Computed values

Compound  Space group  Case  Method  Remark  Result
GeSi3  P3m1, No. 156  -3% (0001) biaxial strain, out-of-plane dimension fixed  HSE06@PBE  -  calculated band gap 0.83 eV
TiAl3  Fmmm, No. 69  -  EAM (force field)  doubtful: it relaxed to a cell whose proportions differ from the given one's by over 8%  volume per atom 17.1 Å^3/atom